* TlScTe2 (space group R-3m, rhombohedral): PET-OMat-S (machine-learned potential) frequency of the lowest Γ-point optical mode (negative values denote imaginary frequencies) 42.97 cm-1